DFT results

formula, symmetry, functional, result
Hf3Ta3Zr2V, R3, vdW-DF3-opt1, formation energy from the elements 0.10 eV atom⁻¹
K2SCl6, Fm-3m, PBEsol+D3(BJ), volume per atom 23.3 Å³/atom